First-principles data

At the ωB97M-V//ωB97X-D3(BJ) level, the gas-phase dissociation InMe2(SH)⁺ → InMe(SH)⁺ + CH3 (remark: not checked against measurements) shows a dissociation energy at 0 K of 0.62 eV.
According to ωB97M-V//ωB97X-D3(BJ), the gas-phase dissociation Mo(iPr)Cl5⁺ (rearranged) → Mo(iPr)Cl4⁺ (rearranged) + Cl (remark: not checked against measurements) has a dissociation energy at 0 K of 2.22 eV.
At the ωB97M-V//ωB97X-D3(BJ) level, the reaction PH2(NCO)⁺(g) → PH2(g) + NCO⁺(g) (remark: not checked against measurements) shows a dissociation energy at 0 K of 5.95 eV.
At the ωB97M-V//ωB97X-D3(BJ) level, the gas-phase dissociation BMeI2⁺ (rearranged) → BI2⁺ + CH3 (remark: not checked against measurements) shows a dissociation energy at 0 K of 2.13 eV.
At the ωB97M-V//ωB97X-D3(BJ) level, the gas-phase dissociation HfCl(NMe2)3⁺ → HfCl(NMe2)2⁺ + NMe2 (remark: not checked against measurements) shows a dissociation energy at 0 K of 2.72 eV.
At the ωB97M-V//ωB97X-D3(BJ) level, the gas-phase dissociation TiHCl3⁻ → TiCl3⁻ + H (remark: not checked against measurements; unsure, as CCSD(T) disagrees) shows a dissociation energy at 0 K of 2.54 eV.
At the ωB97M-V//ωB97X-D3(BJ) level, the gas-phase dissociation GeCl(OEt)⁻ → Ge(OEt)⁻ + Cl (remark: not checked against measurements) shows a dissociation energy at 0 K of 4.48 eV.
At the ωB97M-V//ωB97X-D3(BJ) level, gas-phase fragmentation of the ScBr2(NH2)⁻ anion to Br⁻ and neutral ScBr(NH2) (remark: not checked against measurements) shows a dissociation energy at 0 K of 2.66 eV.
According to ωB97M-V//ωB97X-D3(BJ), the gas-phase dissociation Si(OH)2(OEt)2⁺ → Si(OH)2(OEt)⁺ + OEt (remark: not checked against measurements; a structure keeps a stray imaginary mode) has a dissociation energy at 0 K of 2.05 eV.
According to ωB97M-V//ωB97X-D3(BJ), the CoH⁺ + O dissociation channel of the isolated, rearranged Co(O)H⁺ ion (remark: not checked against measurements; unsure, as CCSD(T) disagrees) has a dissociation energy at 0 K of 5.34 eV.
According to ωB97M-V//ωB97X-D3(BJ), the gas-phase dissociation IrCp(C2H4)(CO)⁺ → Ir(C2H4)(CO) + Cp⁺ (remark: not checked against measurements) has a dissociation energy at 0 K of 5.24 eV.
At the ωB97M-V//ωB97X-D3(BJ) level, the gas-phase dissociation Hdmamp⁺ → (CH3)2NCHC(CH3)2OH + H⁺ (parent molecule: 1-dimethylamino-2-methyl-2-propanol) (remark: not checked against measurements) shows a dissociation energy at 0 K of 9.90 eV.
At the ωB97M-V//ωB97X-D3(BJ) level, the gas-phase dissociation MoEtCl⁻ (rearranged) → MoEt + Cl⁻ (remark: not checked against measurements) shows a dissociation energy at 0 K of 1.96 eV.
According to ωB97M-V//ωB97X-D3(BJ), the gas-phase dissociation AsHEt⁺ → AsH + C2H5⁺ (remark: not checked against measurements) has a dissociation energy at 0 K of 2.52 eV.
According to ωB97M-V//ωB97X-D3(BJ), the gas-phase dissociation RhCp(NH3)⁺ → RhCp + NH3⁺ (remark: not checked against measurements) has a dissociation energy at 0 K of 5.41 eV.
According to ωB97M-V//ωB97X-D3(BJ), the gas-phase dissociation of the loosely bound CH2ClBr⁻ complex into CH2Br⁻ and Cl (remark: not checked against measurements) has a dissociation energy at 0 K of 3.40 eV.
At the ωB97M-V//ωB97X-D3(BJ) level, the gas-phase dissociation HfF2(NMe2)2⁻ → HfF2(NMe2)⁻ + NMe2 (remark: not checked against measurements; the ion is at best metastable; a dipole-bound anion wouldn't show in this basis) shows a dissociation energy at 0 K of 3.13 eV.
According to ωB97M-V//ωB97X-D3(BJ), the gas-phase release of a singly charged fluorine cation from LuF2⁺ to form LuF (remark: not checked against measurements) has a dissociation energy at 0 K of 16.13 eV.
At the ωB97M-V//ωB97X-D3(BJ) level, the gas-phase reaction SnBr3I⁻ → SnBr3⁻ + I (remark: not checked against measurements) shows a dissociation energy at 0 K of 0.90 eV.
At the ωB97M-V//ωB97X-D3(BJ) level, the gas-phase release of a singly charged fluorine cation from SF4Cl⁺ to form SF3Cl (remark: not checked against measurements) shows a dissociation energy at 0 K of 9.97 eV.
According to ωB97M-V//ωB97X-D3(BJ), the gas-phase dissociation AsH2(OtBu)⁻ → AsH2⁻ + OtBu (remark: not checked against measurements; the ion is at best metastable) has a dissociation energy at 0 K of 1.30 eV.
According to ωB97M-V//ωB97X-D3(BJ), the gas-phase dissociation Ta(SiH3)Cl4⁺ (rearranged) → TaCl4 + SiH3⁺ (remark: not checked against measurements) has a dissociation energy at 0 K of 1.96 eV.
At the ωB97M-V//ωB97X-D3(BJ) level, the gas-phase dissociation ZrEtCl3⁻ → ZrEtCl2 + Cl⁻ (remark: not checked against measurements) shows a dissociation energy at 0 K of 2.73 eV.
According to ωB97M-V//ωB97X-D3(BJ), the gas-phase dissociation CoMe(CO)⁺ → CoMe⁺ + CO (remark: not checked against measurements) has a dissociation energy at 0 K of 1.09 eV.